Computed values

Crystal & Space group & Method & Remark & Enthalpy of formation [eV atom⁻¹] \\
\hline
orthorhombic Sc3SnTe2 & Immm & HSE06 & - & -1.13 \\
2H delafossite YCuO2 & - & PBEsol & - & -2.45 \\
rhombohedral Li2Ni3Si & R-3m & PBEsol & - & -0.32 \\
RbIBr2 & P63/mmc & PBEsol & - & -1.11 \\
rhombohedral BaSrPtSi & R3m & r2SCAN & - & -0.77 \\
monoclinic InB3N4 & Pm & PET-MAD-S 1.6 (machine-learned potential) & - & -0.62 \\
monoclinic K3Br2ClF6 & C2/m & HSE06 & - & -1.78 \\
tetragonal Sr3Lu2Ag2O5Se2 & I4/mmm & SevenNet-l3i5 (machine-learned potential) & - & -2.39 \\
orthorhombic MgSn2P2 & Cmc2_1 & vdW-DF3-opt2 & - & -0.19 \\
tetragonal Mg2PbSiP4 & I-4 & PBEsol & - & -0.24 \\
SrCaPd2Au8 & Imm2 & BEEF-vdW & - & -0.46 \\
Ta5Cu & Cmmm & HSE06 & - & 0.13 \\
BaCu2Te2 & I4/mmm & TM & - & -0.70 \\
Cr2Ni & Fmmm & HSE06 & - & 0.86 \\
K2ThSb2 & P-3m1 & PET-OMat-S (machine-learned potential) & - & -0.55 \\
monoclinic InGa2BN4 & Pm & HSE06 & - & -0.19 \\
Ti3Ru4Cu & R-3m & PET-MAD-S 1.6 (machine-learned potential) & - & -0.56 \\
tetragonal InTlS2 & I4/mcm & PET-OMAD-S (machine-learned potential) & - & -0.15 \\
hexagonal Nb3AsP2 & P-6m2 & PBEsol & - & -0.98 \\
orthorhombic TaMoCoPt & Pmmm & HSE06 & - & -0.18 \\
RbMoTeO6 & P312 & r2SCAN & - & -1.67 \\
orthorhombic TiSnTe4 & P222_1 & AM05 & doubtful: it includes the strain energy of another functional's geometry & -0.30 \\
monoclinic Pd5Al & C2/m & RPA@r2SCAN & - & -0.47 \\
W8AlC3 & P422 & rev-vdW-DF2 & doubtful: it includes the strain energy of another functional's geometry & 0.37 \\
monoclinic Sr2PN & Cm & PBEsol & - & -0.65 \\
cubic Ba2SnSbO6 & Fm-3m & vdW-DF-cx & - & -2.27 \\
cubic ZrGe & F-43m & r2SCAN & - & 0.11 \\
monoclinic GaBiS2 & P2/c & HSE06 & doubtful: it includes the strain energy of another functional's geometry & -0.45 \\
tetragonal ordered GaP0.8As0.2 & I-4m2 & LDA & - & -0.40 \\
double perovskite Ba2LuSbO6 & - & SevenNet-l3i5+D3(BJ) (machine-learned potential) & - & -2.84 \\
orthorhombic Ti3MoCN3 & Pmm2 & r2SCAN & - & -1.38 \\
tetragonal Al2SiSe & I-42d & LDA & - & -0.28 \\